First-principles data

MgLa2 (Cmcm), (100) surface, 3.8 Å film by hybrid DFT (HSE06) → work function 2.89 eV
orthorhombic Ga₅InP₆ (Pmm2, #25), Ga-site Al (site 1 of 3), Al doping level: 10% by r2SCAN+D4 → calculated widest gap near the Fermi level 1.744 eV, calculated gap between filled and empty levels 1.744 eV